PdPt2Bi2 [R-3m] | DFT-HSE06 | elastic constant C33: 172.2 GPa | elastic constant C44: 39.85 GPa | Poisson's ratio (Hill average): 0.400 | longitudinal speed of sound in a polycrystal: 3.260 km/s | transverse speed of sound in a polycrystal: 1.333 km/s | elastic Debye temperature: 162.4 K
Rb3Al2GaBi3H3 [R3] | DFT (LDA) | formation energy: -0.35 eV/atom
ordered GaP0.2As0.8 [I-4m2, no. 119] | PET-OMAD-S (machine-learned potential) | bulk modulus: 66 GPa
Al1 B2 Ga2 P5 [Cm, no. 8] | DFT (LDA) | formation energy: -0.31 eV/atom
Ag2 In1 Pt1 [I-4m2, no. 119] | DFT-PBEsol (remark: doubtful: it relaxed to a cell whose proportions differ from the given one's by over 8%) | resistivity times mean free path, ρλ (mean over directions): 9.252 10⁻¹⁶ Ω m² | resistivity times mean free path, ρλ (in the basal plane): 10.14 10⁻¹⁶ Ω m² | resistivity times mean free path, ρλ (along c): 7.870 10⁻¹⁶ Ω m² | Poisson's ratio (Hill average): 0.393 | longitudinal speed of sound in a polycrystal: 3.813 km/s | transverse speed of sound in a polycrystal: 1.600 km/s
Hf1 Nb7 Ta1 [Cm, no. 8] | DFT-r2SCAN | density: 10.10 g/cm³ | mean distance to the nearest neighbour: 2.822 Å | lattice constant a: 13.73 Å | lattice constant b: 4.713 Å | lattice constant c: 5.519 Å | β of the conventional cell: 111.7 °
ordered Ga2Se2.5S0.5 [Cm, no. 8] | DFT-PBEsol | bulk modulus: 22 GPa
Cu1 Ga2 Li1 Se4 [I-4, no. 82] | DFT-PBEsol | bulk modulus: 53 GPa
C4 Hf1 Nb1 Si2 [P3m1, no. 156] | mBEEF | density of states within about 0.2 eV of the Fermi level: 0.352 states/eV per atom
Ca1 Ir2 Ti2 [I4/mmm, no. 139], under 2.5 GPa pressure | SevenNet-l3i5 (machine-learned potential) (remark: without LO-TO splitting) | highest zone-center phonon: 257 cm-1
Ge1 O6 Y2 Zn1 [R3, no. 146] | HSE06+BSE | refractive index at 589 nm with excitons: 2.038
Al3 As2 Ga2 Sb3 [R3m, no. 160], under 1.5 GPa pressure | DFT-r2SCAN | calculated smallest direct gap: 0.906 eV